With HSE06, we obtain for tetragonal GeO₄Pb (I4₁/a) a calculated minimum direct energy gap of 1.17 eV and a calculated Eg (with SOC) of 1.19 eV.
With r2SCAN, we obtain for VGaGe (Fdd2) a volumetric mass density of 7.27 g/cm3, a ΔE vs. competing phases of 98 meV atom⁻¹, a cohesive energy per atom of 3.98 eV atom⁻¹ and a DOS at the Fermi level of 0.30 per eV per atom.